Calculated properties

Formula & Space group & Method & Formation energy per atom [eV atom⁻¹] \\
\hline
Ir2InAl & P4/mmm & HSE06 hybrid DFT & -0.7 \\